r²SCAN+rVV10 predicts that BaIn2Te4 (I-4, tetragonal) has an electron density-of-states effective mass of 0.33 m_0, an electron effective mass in the lightest direction of 0.21 m_0, a heaviest principal electron mass of 0.96 m_0, a vertical energy gap from the conduction band edge to the next band up of 1.47 eV, a valence-band DOS effective mass of 0.97 m_0 and an effective hole mass mh* along the direction of smallest mass of 0.88 m_0.

DFT (r2SCAN) gives BaPb2(AsO4)2 (R-3m, rhombohedral) an electron density-of-states effective mass of 2.37 m_0, an electron effective mass in the lightest direction of 0.62 m_0, a heaviest principal electron mass of 1.60 m_0, a vertical energy gap from the conduction band edge to the next band up of 0.95 eV, a valence-band DOS effective mass of 7.76 m_0 and an effective hole mass mh* along the direction of smallest mass of 2.30 m_0.

DFT (r2SCAN) gives InCrS3 (R3c) an electron density-of-states effective mass of 1.15 m_0, an electron effective mass in the lightest direction of 0.75 m_0, a heaviest principal electron mass of 0.90 m_0, a vertical energy gap from the conduction band edge to the next band up of 0.60 eV, a valence-band DOS effective mass of 4.42 m_0 and an effective hole mass mh* along the direction of smallest mass of 2.02 m_0.

r²SCAN+rVV10 predicts that SrCrMoS4 (Pm) has an electron density-of-states effective mass of 9.12 m_0, an electron effective mass in the lightest direction of 0.94 m_0, a heaviest principal electron mass of 49.95 m_0, a vertical energy gap from the conduction band edge to the next band up of 0.39 eV, a valence-band DOS effective mass of 1.08 m_0 and an effective hole mass mh* along the direction of smallest mass of 0.96 m_0.

r²SCAN+rVV10 gives ordered Ga0.5Al0.5Sb (Pmc2_1, orthorhombic) an electron density-of-states effective mass of 0.26 m_0, an electron effective mass in the lightest direction of 0.10 m_0, a heaviest principal electron mass of 1.32 m_0, a vertical energy gap from the conduction band edge to the next band up of 0.25 eV, a valence-band DOS effective mass of 0.64 m_0 and an effective hole mass mh* along the direction of smallest mass of 0.37 m_0.

r²SCAN+U predicts that perovskite DyCrO3 has an electron density-of-states effective mass of 3.88 m_0, a minimum energy separation to the next conduction band for states near the CBM of 0.00 eV, an electron effective mass in the lightest direction of 1.20 m_0, a heaviest principal electron mass of 1.65 m_0, a vertical energy gap from the conduction band edge to the next band up of 0.03 eV and a valence-band DOS effective mass of 7.65 m_0.

DFT (r2SCAN) predicts that LaCuTeS (P2_1/c, monoclinic) has an electron density-of-states effective mass of 0.63 m_0, an electron effective mass in the lightest direction of 0.23 m_0, a heaviest principal electron mass of 2.22 m_0, a vertical energy gap from the conduction band edge to the next band up of 1.22 eV, a valence-band DOS effective mass of 0.82 m_0 and an effective hole mass mh* along the direction of smallest mass of 0.49 m_0.

r²SCAN+rVV10 predicts that α-ZrNCl (Pmmn) has an electron density-of-states effective mass of 1.57 m_0, an electron effective mass in the lightest direction of 0.35 m_0, a vertical energy gap from the conduction band edge to the next band up of 1.21 eV, a valence-band DOS effective mass of 1.54 m_0, an effective hole mass mh* along the direction of smallest mass of 0.38 m_0 and a maximum eigenvalue of the hole effective-mass tensor of 46.5 m_0.